DFT results

| formula | symmetry | case | functional | remark | E_vac − E_VBM [eV] |
|---|---|---|---|---|---|
| CdZn2Te3(100) slab | Cmc21, no. 36 | 19.7 Å thick film | PBEsol | - | 5.21 |
| Pb2SBr2 | Cmcm, no. 63 | 2D sheet, number of layers: 1 | rev-vdW-DF2 | - | 5.58 |
| K2PbSn2Se4(010) slab | C2/m, no. 12 | 8.3 Å thick film | MS1 | - | 4.00 |
| BaSbO2Cl(100) slab | Cmcm, no. 63 | 11.6 Å thick film | EV93 | - | 4.55 |
| KScSe2 | - | slab model of the (11-20) surface, ~14 Å thick, indexed on the ordered crystal's axes, outermost K replaced by Rb | PBEsol | - | 4.04 |
| MgCd4Te5 | R3m | (11-20) surface, 9.2 Å film | HISS | - | 6.16 |
| BaVSn2F8(010) slab | P-1, no. 2 | 11.0 Å thick film | HSE06 | - | 4.20 |
| W2S3Te | - | 2D sheet | HSE06 | doubtful | 6.20 |